Simulation summary

## Ga2ClBr5 [Pm, No. 6]
PET-OMat-S+D3(BJ) (machine-learned potential) results
remark: without LO-TO splitting
highest optical phonon frequency at Γ: 405 cm-1

## Bi2O2ClBr, two-dimensional structure, +1% biaxial strain in its plane
PBEsol results
remark: without LO-TO splitting
highest optical phonon frequency at Γ: 511 cm-1

## Hg2CdS2Se [Cmc21, No. 36]
Stillinger-Weber (force field) results
remark: without LO-TO splitting
highest optical phonon frequency at Γ: 354 cm-1

## PbAl5Ni6 [Cmmm, No. 65]
PBEsol results
remark: without LO-TO splitting
highest optical phonon frequency at Γ: 355 cm-1

## YSc2Pb4 [Immm]
r²SCAN results
remark: without LO-TO splitting
highest optical phonon frequency at Γ: 216 cm-1

## L12 titanium trialuminide, -3% uniaxial strain along [110]
EAM (force field) results
remark: without LO-TO splitting
highest optical phonon frequency at Γ: 428 cm-1

## C10H10Cl4N2Pt [C2/m, No. 12], at 3 GPa
rVV10 results
remark: without LO-TO splitting
highest optical phonon frequency at Γ: 3175 cm-1

## W4TaZrNb2Si4 [Amm2, No. 38]
PBEsol results
remark: without LO-TO splitting
highest optical phonon frequency at Γ: 461 cm-1

## Rh2Cu2WTi [Imm2, No. 44]
PBEsol results
remark: without LO-TO splitting
highest optical phonon frequency at Γ: 407 cm-1

## C17H13F3O5S [P-1, No. 2], at 1 GPa
rVV10 results
remark: without LO-TO splitting
highest optical phonon frequency at Γ: 3168 cm-1

## CdRu3Ta8 [P4/mmm, No. 123]
PBEsol results
remark: without LO-TO splitting
highest optical phonon frequency at Γ: 204 cm-1

## C2H6N10S2 [P-1, No. 2], at 6 GPa
rVV10 results
remark: without LO-TO splitting
highest optical phonon frequency at Γ: 3063 cm-1

## GeSeS [P2/m, No. 10]
MACE-MPA-0 (machine-learned potential) results
remark: without LO-TO splitting
highest optical phonon frequency at Γ: 374 cm-1

## Mg2Ge2As3P [C2]
MACE-MPA-0 (machine-learned potential) results
remark: without LO-TO splitting
highest optical phonon frequency at Γ: 342 cm-1

## C22H14N2 [P21/c], at 3 GPa
r²SCAN+D3(BJ) results
remark: without LO-TO splitting
highest optical phonon frequency at Γ: 3557 cm-1

## SnIrSe4 [P2/m, No. 10]
rev-vdW-DF2 results
remark: without LO-TO splitting
highest optical phonon frequency at Γ: 210 cm-1

## PbCo4Fe8Ge3 [P-43m, No. 215]
PBEsol results
remark: without LO-TO splitting
highest optical phonon frequency at Γ: 304 cm-1

## NiPt6Co [P4/mmm, No. 123]
PET-OMat-S (machine-learned potential) results
remark: without LO-TO splitting
highest optical phonon frequency at Γ: 194 cm-1

## InZrNbC [P-3m1, No. 164]
PBEsol results
remark: without LO-TO splitting
highest optical phonon frequency at Γ: 620 cm-1

## Co2FeTa2 [Immm, No. 71]
SevenNet-l3i5 (machine-learned potential) results
remark: without LO-TO splitting
highest optical phonon frequency at Γ: 346 cm-1

## CBr2Se4 [Pna21, No. 33]
r²SCAN+D3(BJ) results
remark: without LO-TO splitting
highest optical phonon frequency at Γ: 898 cm-1

## C6H2B2Cl2O4 [P-1, No. 2], at 1 GPa
HSE06+D3(BJ) results
remark: without LO-TO splitting
highest optical phonon frequency at Γ: 3286 cm-1

## MgHg5S6 [C222]
r²SCAN results
remark: without LO-TO splitting
highest optical phonon frequency at Γ: 340 cm-1

## ZnCoMnMo [F-43m, No. 216]
MACE-MPA-0 (machine-learned potential) results
remark: without LO-TO splitting
highest optical phonon frequency at Γ: 223 cm-1